Calculated properties

With DFT (r2SCAN), we obtain for Cs3Rb3Cl2Br4 [C2, #5] an electron effective mass m* of 0.40 m₀.
With WC, we obtain for KInCl3 [R3, #146] an electron effective mass m* of 0.58 m₀.
Calculations on Ag2ZnGeTe4 [I-4, #82] with DFT (r2SCAN) yield an electron effective mass m* of 0.06 m₀.
Calculations on Ba2Sc2Ag2S4TeSe [Amm2] with rMS-RPBEl yield an electron effective mass m* of 0.97 m₀.
With DFT (LDA), we obtain for In3P2As [Imm2] (remark: doubtful: the gap is so narrow that the bands may be inverted) an electron effective mass m* of 0.02 m₀.
With DFT-PBEsol, we obtain for Cs2NaIrO6 [Fm-3m, #225] an electron effective mass m* of 0.95 m₀.
Calculations on CaSe3 [Cmcm, #63] with hybrid DFT (HSE06) yield an electron effective mass m* of 0.22 m₀.
With DFT-PBEsol, we obtain for CdPbSnS3 [Pmn21] (remark: doubtful) an electron effective mass m* of 0.28 m₀.
With DFT-PBEsol, we obtain for KBa2PO [P4/mmm, #123] an electron effective mass m* of 0.17 m₀.
With PBEsol+D3(BJ)+U, we obtain for ordered ZnSe0.8Te0.2 [R3m, #160] an electron effective mass m* of 0.10 m₀.
With hybrid DFT (HSE06), we obtain for ZnAg2SnTe4 [I-42m] an electron effective mass m* of 0.07 m₀.
With HLE16, we obtain for Sc3In3HfSe8 [R-3m, #166] (remark: doubtful) an electron effective mass m* of 0.84 m₀.
Calculations on Ca2AlBiO6 [I4/m, #87] with DFT-PBEsol yield an electron effective mass m* of 0.37 m₀.
Calculations on K2H2Se [C2/c, #15] with DFT-PBEsol (remark: doubtful: two programs disagree under PBEsol) yield an electron effective mass m* of 0.80 m₀.
Calculations on BeZnCd4Te6 [Cm, #8] with DFT-PBEsol yield an electron effective mass m* of 0.09 m₀.
With WC, we obtain for Ba3MgCd2O6 [C2, #5] an electron effective mass m* of 0.41 m₀.
With r²SCAN+D3(BJ), we obtain for TiAs2O6F2 [P-3] (remark: doubtful) an electron effective mass m* of 2.28 m₀.
Calculations on SrGeSSe [P4/mmm, #123] with MS2 yield an electron effective mass m* of 0.18 m₀.
With HLE16, we obtain for YGa3Al2N6 [P-4m2, #115] an electron effective mass m* of 0.34 m₀.
With DFT-PBEsol, we obtain for Lu2Y2GaN5 [R-3m, #166] (remark: doubtful: the gap is so narrow that the bands may be inverted) an electron effective mass m* of 0.23 m₀.
With TASK, we obtain for Sr2Sb2O2S3 [C2/m, #12] an electron effective mass m* of 0.43 m₀.
With GFN1-xTB (tight binding), we obtain for Ag2HgCl2Br2 [C2] (remark: doubtful: it relaxed to a cell whose proportions differ from the given one's by over 8%) an electron effective mass m* of 0.66 m₀.
With HSEsol, we obtain for Rb2NaInI2Cl2 [P2/m, #10] an electron effective mass m* of 0.60 m₀.
Calculations on AlPS2Se2 [C2] with DFT-PBEsol yield an electron effective mass m* of 0.61 m₀.